Q: What does hybrid DFT (HSE06) give for an O vacancy with Mg in place of Hf beside it near the interface of amorphous HfO2 on amorphous In2O3 (0.6 Å into the a-In2O3 from interface 1) (remark: one site in one model)?
A: The net spin moment (charge state +2) is 0.00 μB.

Q: What does hybrid DFT (HSE06) give for C interstitial near the nitrided SiO2/4H-SiC interface on the polar faces (5.9 Å into the 4H-SiC from interface 1, the Si face, (0001), of 4H-SiC against nitrided SiO2, bonded to 1 C + 2 Si at charge +2, bonded to 1 C + 3 Si at charge -2) (remark: one site in one model; its rebonding leaves an atom further out short of a bond)?
A: The net spin moment (charge state -1) is 1 μB, the length of the C atom's shortest bond, to C (charge state -1) is 1.406 Å, the intrinsic atomic orbital (IAO) charge of the C atom (charge state -1) is -0.70 e and the largest Hirshfeld spin of one atom, on C (charge state -1) is 0.36 μB.

Task: estimate the hybrid DFT (HSE06) result for N on O's site near the interface of amorphous HfO2 on amorphous InGaZn4O7 (5.5 Å into the amorphous HfO2 from interface 2, at a site bonded to 4 Hf) (remark: one site in one model).
Answer: net spin moment (charge state +2) 1 μB, length of the N atom's shortest bond, to O (charge state +2) 1.353 Å, intrinsic atomic orbital (IAO) charge of the N atom (charge state +2) -0.37 e and largest Hirshfeld spin of one atom, on N (charge state +2) 0.63 μB

Task: estimate the hybrid DFT (HSE06) result for a silicon vacancy (V_Si) in the vicinity of the Si(001)-Si2N2O interface (7.8 Å into the Si from interface 1, Si coordination 4) (remark: one site in one model).
Answer: net spin moment (charge state +2) 0.00 μB and shortest distance across the vacancy, Si-Si (charge state +2) 3.05 Å

Q: What does hybrid DFT (HSE06) give for a Si vacancy near the interface of SiO2 on Si0.75Ge0.25(110) strained to Si (0.8 Å into the Si0.75Ge0.25 from interface 1, at a site bonded to 1 O + 3 Si) (remark: one site in one model)?
A: The net spin moment (charge state -1) is 1 μB, the shortest distance across the vacancy, O-Si (charge state -1) is 1.64 Å and the largest Hirshfeld spin of one atom, on Si (charge state -1) is 0.53 μB.

Q: What does hybrid DFT (HSE06) give for an O vacancy near the interface of Al2O3 on Ga-terminated GaAs(001) (5.9 Å into the amorphous Al2O3 from interface 2, the lower cation-terminated (001) face of GaAs against Al2O3, at a site bonded to 3 Al) (remark: one site in one model)?
A: The net spin moment (charge state 0) is 0.00 μB and the shortest distance across the vacancy, Al-Al (charge state 0) is 2.75 Å.

Q: What does r2SCAN+rVV10 give for one HF molecule on free-standing pristine monolayer InSe (in its physisorption well)?
A: The net spin moment is 0.00 μB.

Q: What does HSE06+D3(BJ) give for a Mo vacancy (V_Mo) close to the interface between amorphous SiO2 and the underlying monolayer MoS2 (monolayer MoS2 side of interface 1, 3.1 Å in, site with 6 S neighbours) (remark: one site in one model; the carrier is trapped on other atoms nearby; a broken-symmetry spin state)?
A: The net spin moment (charge state -1) is 1 μB, the shortest distance across the vacancy, S-S (charge state -1) is 2.02 Å and the largest Hirshfeld spin of one atom, on Mo (charge state -1) is 0.67 μB.

Task: estimate the hybrid DFT (HSE06) result for an O dangling bond (backed by one Si) with Cl in place of the O near the interface of SiO2 on Si(110) (5.8 Å into the amorphous SiO2 from interface 1) (remark: one site in one model).
Answer: net spin moment (charge state 0) 0.00 μB, length of the Cl atom's shortest bond, to Si (charge state 0) 2.029 Å and intrinsic atomic orbital (IAO) charge of the Cl atom (charge state 0) -0.29 e

Q: What does hybrid DFT (HSE06) give for an Al vacancy near the SiO2/Al0.25Ga0.75N interface, polar faces of Al0.25Ga0.75N (Al0.25Ga0.75N side of interface 2, the N-face (000-1) of Al0.25Ga0.75N facing SiO2, 1.4 Å in, 4 N neighbours) (remark: one site in one model)?
A: The net spin moment (charge state +2) is 1 μB, the shortest distance across the vacancy, N-N (charge state +2) is 1.17 Å and the largest Hirshfeld spin of one atom, on N (charge state +2) is 0.52 μB.

Q: What does hybrid DFT (HSE06) give for nitrogen vacancy near the Al2SiO5/GaN(0001) interface (GaN side of interface 1, the Ga-face (0001) of GaN facing Al2SiO5, 1.5 Å in, 4 Ga neighbours) (remark: one site in one model; a charge may be bound only by the small cell)?
A: The net spin moment (charge state -2) is 1 μB, the shortest distance across the vacancy, Ga-Ga (charge state -2) is 2.54 Å and the largest Hirshfeld spin of one atom, on Ga (charge state -2) is 0.16 μB.

Task: estimate the hybrid DFT (HSE06) result for silicon substituting for gallium near the interface of amorphous SiO2 on amorphous InGaZnO4 (d = 0.7 Å from interface 2 into a-InGaZnO4, local coordination 4 × O) (remark: one site in one model).
Answer: net spin moment (charge state +1) 0.00 μB, length of the Si atom's shortest bond, to O (charge state +1) 1.612 Å and intrinsic atomic orbital (IAO) charge of the Si atom (charge state +1) 1.76 e

Q: What does hybrid DFT (HSE06) give for the Ga_As defect near the Al2O3/In0.5Ga0.5As(001) interface with cation termination (at 8.0 Å into In0.5Ga0.5As off interface 1, the cation-terminated In0.5Ga0.5As (001) upper face bordering Al2O3, with bonds to 2 Ga and 2 In) (remark: one site in one model)?
A: The net spin moment (charge state 0) is 0.00 μB, the length of the Ga atom's shortest bond, to Ga (charge state 0) is 2.406 Å and the intrinsic atomic orbital (IAO) charge of the Ga atom (charge state 0) is -0.17 e.

Task: estimate the hybrid DFT (HSE06) result for an O vacancy with 2 N in place of 2 O beside it near the interface of Al2O3 on Si(001) (0.2 Å into amorphous Al2O3 from interface 1, the upper Si(001) face against Al2O3) (remark: one site in one model).
Answer: net spin moment (charge state -2) 0.00 μB

Q: What does HSE06-D3(BJ) on r2SCAN+rVV10 geometries give for one N atom on a free-standing graphene sheet with a 21.8° pentagon–heptagon tilt boundary (transition-state structure for through-plane transport) (remark: bonds of the sheet break open)?
A: The net spin moment is 1 μB.

Task: estimate the hybrid DFT (HSE06) result for Hf on Al's site near the interface of amorphous HfO2 on amorphous Al2O3 (5.1 Å into the amorphous Al2O3 from interface 1, at a site bonded to 5 O) (remark: one site in one model).
Answer: net spin moment (charge state +1) 0.00 μB, length of the Hf atom's shortest bond, to O (charge state +1) 1.912 Å and intrinsic atomic orbital (IAO) charge of the Hf atom (charge state +1) 1.66 e